1. rhombohedral O2 Sc1 Tl1 (#166): HSE06 hybrid DFT formation energy from the elements -2.39 eV per atom
2. tetragonal H2 Ta2 W1 (#139): r2SCAN meta-GGA formation energy from the elements -0.14 eV per atom
3. tetragonal Au2 Zn1 Zr1 (#123): r2SCAN meta-GGA formation energy from the elements -0.44 eV per atom
4. orthorhombic Ge1 Ir1 Sc1 (#62): r2SCAN+rVV10 formation energy from the elements -1.04 eV per atom
5. hexagonal BaTiS3 (#194): r2SCAN+rVV10 formation energy from the elements -1.97 eV per atom
6. monoclinic Cl6 Nb1 O1 Zn2 (#12): r2SCAN+rVV10 formation energy from the elements -1.69 eV per atom
7. tetragonal Ca1 Cu1 F1 Sb1 (#129): r2SCAN+rVV10 formation energy from the elements -1.86 eV per atom
8. rhombohedral Na2 O3 Sn2 (#155): r2SCAN meta-GGA formation energy from the elements -1.52 eV per atom
9. RbNaPdO2 (P21/m): r2SCAN meta-GGA formation energy from the elements -1.13 eV per atom
10. monoclinic Be2 F5 Na1 (#5): r2SCAN+rVV10 formation energy from the elements -3.38 eV per atom
11. orthorhombic Ga1 H2 N1 Te1 (#36): HSE06+D3 formation energy from the elements -0.45 eV per atom
12. TlPb3S4 (Pm-3m): r2SCAN meta-GGA formation energy from the elements -0.56 eV per atom
13. hexagonal Ir1 P1 Th1 (#194): r2SCAN meta-GGA formation energy from the elements -1.38 eV per atom
14. orthorhombic Ba1 O6 Pd1 Ti2 (#65): r2SCAN+rVV10 formation energy from the elements -2.67 eV per atom
15. rhombohedral Pb2 Po1 Se1 (#166): r2SCAN meta-GGA formation energy from the elements -0.50 eV per atom
16. SbAsO3 (R3m): HSE06 hybrid DFT formation energy from the elements -1.17 eV per atom
17. monoclinic Cl1 O1 Sb1 (#12): r2SCAN+D4 formation energy from the elements -1.31 eV per atom [experimental value: Cl1 O1 Sb1 (monoclinic, P21/c): formation enthalpy -374 kJ/mol, or -1.29 eV/atom]
18. monoclinic Ag1 Br2 Cu1 Hg1 I2 (#5): r2SCAN+rVV10 formation energy from the elements -0.34 eV per atom
19. monoclinic O4 Rb1 Tl1 W1 (#15): r2SCAN meta-GGA formation energy from the elements -2.06 eV per atom
20. rhombohedral In2 Te6 Zn3 (#146): HSE06+D3 formation energy from the elements -0.45 eV per atom
21. rhombohedral Ga1 O3 Rh1 (#161): r2SCAN meta-GGA formation energy from the elements -1.47 eV per atom
22. LiN (Immm): r2SCAN meta-GGA formation energy from the elements -0.38 eV per atom
23. trigonal Bi1 Ga1 O6 Te1 (#163): HSE06 hybrid DFT formation energy from the elements -1.34 eV per atom
24. tetragonal Si1 Te1 Th1 (#129): r2SCAN meta-GGA formation energy from the elements -0.98 eV per atom